Calculated properties

| Crystal | Space group | Case | Theory | Density of states within about 0.4 eV of the Fermi level [states/eV per atom] |
|---|---|---|---|---|
| antiperovskite Ti3AlC | - | As on the Al site, x_As = 25% | DFT-PBEsol | 0.684 |
| CaLaPt2Ni6B2 | P6/mmm, no. 191 | neutral vacancy on the B sublattice, 36-atom supercell | DFT-r2SCAN | 0.599 |